Computed values

Formula	Symmetry	Case	Functional	Remark	Distance from the Ti atom to its nearest neighbour, O (charge +2) [Å]	Displacement of the Ti atom from the lattice site (charge +2) [Å]	Distance from the Ti atom to its nearest neighbour, O (charge 0) [Å]	Displacement of the Ti atom from the lattice site (charge 0) [Å]	Distance from the Ti atom to its nearest neighbour, O (charge -1) [Å]	Displacement of the Ti atom from the lattice site (charge -1) [Å]
orthorhombic perovskite PbZrO3	Pbam	Ti_{Zr} center	r2SCAN	this charge state isn't settled	1.84	0.19	1.88	0.08	1.96	0.04